Formula  Symmetry  Theory  Result
CsAlTe3  P21/c  r2SCAN+rVV10  net magnetic moment 0.0 μB per atom
Na2FeTeO6  P-1  DFT (PBE)  density 4.79 g/cm³; energy above competing phases 102 meV/atom; cohesive energy 4.06 eV/atom
Ag2MnO4Cl  P4/nmm  hybrid DFT (HSE06)  calculated band gap 0.7 eV
PaP2 (protactinium diphosphide)  P4/nmm  DFT (r2SCAN)  bulk modulus 129 GPa